DFT results

crystal	space group	case	method	remark	result
alpha-Al₂O₃	#167	In substituting for Al (InAl), charge -1, spin 1/2, about C3 symmetry, nucleus: In with 6 O at 2.10 to 2.34 Å, part of the defect and with the most spin	r²SCAN on HSE06 geometries	this charge is never the stable one	quadrupole coupling eQVzz/h of ¹¹⁵In 148 MHz; net spin on the atom (in its Voronoi cell) 0.395 electrons
rutile SnO2	P42/mnm	Cu on Sn's site, with the pure elements as reservoirs	rev-vdW-DF2 with HSE06 band edges	not checked against measurements	formation energy with Fermi level in mid gap 5.68 eV; most stable charge with Fermi level in mid gap -1 e